{"formula": "Mg₆AlBi", "sg": "No. 38", "xc": "r²SCAN", "remark": "metallic, and in good metals electrons carry most of the heat", "bulk over shear modulus": 2.78, "longitudinal sound speed [km/s]": 4.31, "transverse sound speed [km/s]": 2.12, "mean sound speed [km/s]": 2.38, "Debye temperature [K]": 251, "minimum lattice thermal conductivity [W/(m K)]": 0.59}
{"formula": "MgCuSn₂As₄", "sg": "No. 82", "xc": "r²SCAN+rVV10", "remark": "metallic, and in good metals electrons carry most of the heat", "bulk over shear modulus": 3.39, "longitudinal sound speed [km/s]": 4.10, "transverse sound speed [km/s]": 1.89, "mean sound speed [km/s]": 2.13, "Debye temperature [K]": 215, "minimum lattice thermal conductivity [W/(m K)]": 0.51}
{"formula": "TaRh5In4", "sg": "P4/mmm", "xc": "r²SCAN", "remark": "metallic, and in good metals electrons carry most of the heat", "bulk over shear modulus": 2.80, "longitudinal sound speed [km/s]": 4.59, "transverse sound speed [km/s]": 2.26, "mean sound speed [km/s]": 2.53, "Debye temperature [K]": 297, "minimum lattice thermal conductivity [W/(m K)]": 0.79}
{"formula": "HfFeCoB₂", "sg": "No. 119", "xc": "r²SCAN", "remark": "metallic, and in good metals electrons carry most of the heat", "bulk over shear modulus": 1.49, "longitudinal sound speed [km/s]": 6.37, "transverse sound speed [km/s]": 3.79, "mean sound speed [km/s]": 4.20, "Debye temperature [K]": 574, "minimum lattice thermal conductivity [W/(m K)]": 1.6}
{"formula": "Rb₂PtCl₆", "sg": "No. 225", "xc": "r²SCAN+rVV10", "bulk over shear modulus": 1.76, "longitudinal sound speed [km/s]": 2.90, "transverse sound speed [km/s]": 1.65, "mean sound speed [km/s]": 1.83, "Debye temperature [K]": 183, "minimum lattice thermal conductivity [W/(m K)]": 0.39}
{"formula": "SrCuAu₄Zn₂", "sg": "No. 166", "xc": "r²SCAN", "remark": "metallic, and in good metals electrons carry most of the heat", "bulk over shear modulus": 3.55, "longitudinal sound speed [km/s]": 3.13, "transverse sound speed [km/s]": 1.42, "mean sound speed [km/s]": 1.60, "Debye temperature [K]": 178, "minimum lattice thermal conductivity [W/(m K)]": 0.46}
{"formula": "SrMg₉Zn₃", "sg": "No. 12", "xc": "r²SCAN", "remark": "metallic, and in good metals electrons carry most of the heat", "bulk over shear modulus": 1.49, "longitudinal sound speed [km/s]": 5.22, "transverse sound speed [km/s]": 3.10, "mean sound speed [km/s]": 3.44, "Debye temperature [K]": 367, "minimum lattice thermal conductivity [W/(m K)]": 0.82}
{"formula": "C₈H₁₆CuN₈Ni", "sg": "No. 2", "xc": "r²SCAN+rVV10", "bulk over shear modulus": 2.06, "longitudinal sound speed [km/s]": 3.65, "transverse sound speed [km/s]": 1.98, "mean sound speed [km/s]": 2.21, "Debye temperature [K]": 313, "minimum lattice thermal conductivity [W/(m K)]": 0.96}
{"formula": "Ag2Pd(SO4)2", "sg": "P-1", "xc": "r²SCAN", "bulk over shear modulus": 5.09, "longitudinal sound speed [km/s]": 3.34, "transverse sound speed [km/s]": 1.32, "mean sound speed [km/s]": 1.49, "Debye temperature [K]": 183, "minimum lattice thermal conductivity [W/(m K)]": 0.57}
{"formula": "CaLaMnSnO₆", "sg": "No. 1", "xc": "r²SCAN+U", "bulk over shear modulus": 2.11, "longitudinal sound speed [km/s]": 6.53, "transverse sound speed [km/s]": 3.52, "mean sound speed [km/s]": 3.93, "Debye temperature [K]": 505, "minimum lattice thermal conductivity [W/(m K)]": 1.4}
{"formula": "BaRhAs", "sg": "P213", "xc": "r²SCAN+rVV10", "remark": "metallic, and in good metals electrons carry most of the heat", "bulk over shear modulus": 3.27, "longitudinal sound speed [km/s]": 4.00, "transverse sound speed [km/s]": 1.86, "mean sound speed [km/s]": 2.10, "Debye temperature [K]": 215, "minimum lattice thermal conductivity [W/(m K)]": 0.51}
{"formula": "ScIr2PdB", "sg": "P4/mmm", "xc": "r²SCAN", "remark": "metallic, and in good metals electrons carry most of the heat", "bulk over shear modulus": 2.50, "longitudinal sound speed [km/s]": 5.18, "transverse sound speed [km/s]": 2.64, "mean sound speed [km/s]": 2.96, "Debye temperature [K]": 364, "minimum lattice thermal conductivity [W/(m K)]": 0.99}